Calculated properties

## monoclinic HfO2 (space group P21/c), defect pair of a substitutional Ba impurity at the Hf site and a substitutional W impurity at the Hf site, charge -2, spin 1, about C1 symmetry
PBEsol on HSE06 geometries results
combined contribution of all barium atoms to the net spin magnetisation: 0.00 electrons
combined contribution of all hafnium atoms to the net spin magnetisation: 0.15 electrons
combined contribution of all oxygen atoms to the net spin magnetisation: 0.53 electrons
combined contribution of all tungsten atoms to the net spin magnetisation: 1.32 electrons